Computed values

triclinic C₆F₈O₄ (P1̄), ε_[100] = -3%, uniaxial by B3PW91 → calculated smallest direct gap 4.926 eV
CO2-III (Cmce) by r2SCAN → calculated smallest direct gap 7.619 eV
rhombohedral Cs₂Rb₂HgSb₂ (R3̄m), biaxially strained by +2% in the (0001) plane by RS-DDH → calculated smallest direct gap 1.707 eV
monoclinic Mg₃CdHgSeTe₄ (Cm) by GW (G₀W₀@r2SCAN) → calculated smallest direct gap 2.299 eV
PbBF5 (Pmn21) by WC → calculated smallest direct gap 5.458 eV
orthorhombic HSF (P2₁2₁2₁) by HSE12 → calculated smallest direct gap 4.119 eV
monoclinic AlBNP (C2/m) by LDA → calculated smallest direct gap 1.461 eV
C2H8Cl2N4Te2Zn (P-1) by DD-RSH-CAM → calculated smallest direct gap 5.166 eV
monoclinic AgAlPbS₄ (C2) by HSE06 → calculated smallest direct gap 1.077 eV
monoclinic Ba₂CN₂Cl₂ (C2/m) by DD-r2SCANH → calculated smallest direct gap 6.788 eV
hexagonal La2O3 (P-3m1), +2.4% shear strain between [0001] and [1-100] by HSE06 → calculated smallest direct gap 5.430 eV, energy relative to the unstrained cell 1.905 meV/atom, shear stress 1.529 GPa; vs measured: La2O3 (C-form, Ia-3): optical gap = 5.6 eV (film, onset of strong absorption, UV absorption edge)
KBaP (F-43m) by RS-DDH → calculated smallest direct gap 2.251 eV, median energy of the optical transitions 4.604 eV
HfSn₂Se₆, ultrathin sheet by HSE06 → calculated smallest direct gap 1.571 eV
C6H16O14 (P-1), at 2 GPa by HSE06+D3 → calculated smallest direct gap 7.342 eV
Sr5N2Se2 (C2/m), at 6 GPa by HSE06 → calculated smallest direct gap 2.039 eV, hole mass (harmonic mean over directions) 1.030 m_e
CS2 (P42/mnm), +1.5% biaxial strain in the (001) plane by DD-RSH-CAM → calculated smallest direct gap 6.011 eV
tetragonal Ag₅PO₄Te (P4/nmm) by HSEsol+SOC → calculated smallest direct gap 1.581 eV
trigonal LaHfBiO₆ (P312) by HSE06 → calculated smallest direct gap 3.739 eV
cubic Sr₂ScAuO₆ (Fm3̄m) by vdW-DF → calculated smallest direct gap 1.485 eV
tetragonal Pb₂CdO₃ (I4/mmm) by HSE06 → calculated smallest direct gap 2.056 eV, hole mass (harmonic mean over directions) 0.526 m_e
orthorhombic Cs₄Ag₂PAs (Amm2), biaxially strained by +0.8% in the (100) plane by r2SCAN → calculated smallest direct gap 1.282 eV
Mg2Zn3Se2O3 (P1), on the lattice of Mg2Zn3S2O3 by HSE06 → calculated smallest direct gap 2.470 eV, hole mass (harmonic mean over directions) 1.970 m_e
Ba2SnTe3 (C2/c), -0.75% biaxial strain in the (001) plane by B1WC → calculated smallest direct gap 2.539 eV
Ba3ZnP2O (P4/mmm), at 4.5 GPa by ωB97X → calculated smallest direct gap 5.570 eV